Simulation summary

gas-phase reaction WF6 + C6H5OH → W(OC6H5)F5 + HF, second reactant: a molecular model of a phenolic hydroxyl; surface modeled: an oxidised carbon mask, or a resist | ωB97X-D3(BJ) | W-F distance (reacting bond in the first reactant) 1.84 Å | W-F Mayer bond order (reacting bond in the first reactant) 1.09 | Hirshfeld charge on the W in the first reactant 0.99 e | H-O distance (reacting bond in the second reactant) 0.96 Å | H-O Mayer bond order (reacting bond in the second reactant) 0.96
gaseous TaCl5(PMe3)⁺, doublet, cation of: pentachloro(trimethylphosphine)tantalum | ωB97X-D3(BJ) | zero-point energy 3.311 eV
electron-impact ion-pair formation from gas-phase Sn(GeH3)Cl3 producing SnCl3⁻ and GeH3⁺ | B2GP-PLYP-D3(BJ)//ωB97X-D3(BJ) (remark: not checked against measurements) | thermochemical threshold energy at 0 K 6.51 eV
Si2 Ti1 (space group Cmcm, no. 63), randomly distributed Si vacancies, 12.1 defects per 100 lattice sites, i.e. 18% of the Si sublattice | DFT (PBEsol) | density of states at the Fermi level 0.57 states/(eV atom)
Al1 N1, point defect Al(i), charge 0, spin 1/2, about Cs symmetry, nucleus: N with 5 Al at 1.94 to 2.12 Å, 3.82 Å from the atom with the most spin, mean of 2 alike | r2SCAN on HSE06 geometries | quadrupole coupling eQVzz/h of ¹⁴N -0.37 MHz | net spin on the atom (in its Voronoi cell) 0.029 electrons
a-Al3O3N, reaction Al-O + H2O → Al-OH + H-O of one molecule with one Al-O bond, at one Al–O bond (1.85 Å) chosen for its low-lying transition state, where the attacked Al has 4 O and 1 N neighbors and the leaving O has 3 Al, at 132° and 139° to the bond | transition-state theory on r2SCAN+rVV10 (remark: not checked against measurements; a learned potential made the glass; other bonds change too; the search is unsure in glasses with a metal; rough, as the saddle's unstable mode wasn't resolved; a higher saddle may lie on the way; no tunnelling or back reaction) | log10 of the rate per bond in s⁻¹ (in equilibrium with the gas at 1 bar, 400 °C) 3.9 | log10 of the rate per bond in s⁻¹ (in equilibrium with the gas at 1 bar, 900 °C) 4.2
hydrogenated amorphous silicon nitride (SiN:H) with 20% H (modelled as Si44N62H26), reaction Si-H + NH3 → Si-NH2 + H2 of one molecule with one Si-H bond, at one 1.48 Å bond picked for a low transition state, with the attacked Si bonded to H at 1.48, N at 1.78, N at 1.81 and N at 1.82 Å, and the leaving H to 1 Si | PBE0-D3(BJ) on r2SCAN+rVV10 geometries (remark: not checked against measurements; the glass is a bond-switching model) | energy of the molecule beside the bond before it reacts (relative to the free gas and the empty glass) -0.69 eV
Si, Au(Si)-C(Si) complex, total spin moment of 0 μB in the +1 charge state and 1 μB in the 0 charge state | DFT (r2SCAN) (remark: such values missed their lab check) | relaxation energy (charge +1, from the geometry of charge 0) 0.06 eV | Huang Rhys factor (charge +1, from the geometry of charge 0) 3.2 | effective phonon energy (charge +1, along the +1/0 configuration coordinate) 20 meV | relaxation energy (charge 0, from the geometry of charge +1) 0.05 eV | Huang Rhys factor (charge 0, from the geometry of charge +1) 2.6 | effective phonon energy (charge 0, along the +1/0 configuration coordinate) 20 meV
C2H6* decomposition to 2 CH3* over silicon-terminated HfSi(210) (axis convention b < c < a) | rev-vdW-DF2 | C-C distance in the transition state (breaking bond) 2.03 Å | magnitude of the transition state's imaginary frequency (rigid slab) 510 cm-1 | net Bader charge on the adsorbate in the transition state -0.41 e | zero-point correction to the forward barrier -0.14 eV
potassium–zinc neutral-atom pair in isolation, lowest unrestricted SCF solution located | scalar-relativistic r2SCAN | expectation value of S² (0.5 Å apart) 3.75 | expectation value of S² (0.6 Å apart) 0.77 | expectation value of S² (0.7 Å apart) 0.76 | expectation value of S² (0.8 Å apart) 0.76 | expectation value of S² (0.9 Å apart) 0.76 | expectation value of S² (1 Å apart) 0.76
wurtzite ZnO (space group P63mc), Ru on Zn's site, charge +3, spin 1/2, about Cs symmetry, nucleus: Zn with 3 O at 1.89 to 1.96 Å, 3.12 Å from the atom with the most spin | hybrid DFT (HSE06) (remark: the isotropic part lacks core polarization) | isotropic ⁶⁷Zn hyperfine coupling a 6.19 MHz | axial ⁶⁷Zn hyperfine coupling b (A∥ = a + 2b) 0.63 MHz
a vacancy of Pb at the 180° domain wall on (100) in tetragonal PbTiO3, with a and b clamped to SrTiO3, charge -2, defect at (0, 0, 0) of the non-polar parent's cell, one defect per 65 Å² of wall, wall moving held flat | PBEsol on r2SCAN+rVV10 geometries (remark: not checked against measurements) | barrier for the same area of wall without the defect 0.317 eV